Computed values

- V_Ga near the interface of SiO<sub>2</sub> on the polar faces of GaN, 3.9 Å into the GaN from interface 2, the N face, (000-1), of GaN against SiO2, at a site bonded to 4 N: HSE06 hybrid DFT (remark: one site in one model; a metastable level; the defect moves or rebonds away from this site; not converged with the cell's size; an unsure charge correction; this method missed its lab check) +3/+2 trap level above the GaN valence band edge 1.20 eV, (+3/+2) charge transition level below the CBM of GaN 2.01 eV, thermodynamic transition level ε(+3/+2) relative to the valence band maximum of amorphous SiO<sub>2</sub> 2.27 eV, E<sub>C</sub> − E<sub>t</sub> (+3/+2, a-SiO<sub>2</sub>) 5.20 eV
- nitrogen vacancy with an added hydrogen atom near the interface of Si<sub>3</sub>N<sub>4</sub> deposited on the polar faces of GaN, 3.9 Å into the GaN from interface 1, the Ga face, (0001), of GaN against Si3N4: r2SCAN meta-GGA (remark: one site in one model; a metastable level in HSE06; the same calculation in HSE06 missed its lab check) +1/0 trap level above the GaN valence band edge 1.24 eV
- nitrogen vacancy near the Al<sub>2</sub>O<sub>3</sub>/GaN(0001) interface, 0.9 Å into the GaN from interface 2, the N face, (000-1), of GaN against Al2O3: HISS (remark: one site in one model; one charge is only metastable; the same calculation in HSE06 missed its lab check) 0/-1 trap level above the GaN valence band edge 4.37 eV
- nitrogen vacancy near the Al<sub>2</sub>SiO<sub>5</sub>/GaN(0001) interface, 4.1 Å into the GaN from interface 1, the Ga face, (0001), of GaN against Al2SiO5, at a site bonded to 4 Ga: TASK (remark: one site in one model; the same calculation in HSE06 missed its lab check) +1/0 trap level above the GaN valence band edge 2.51 eV, 0/-1 trap level above the GaN valence band edge 2.61 eV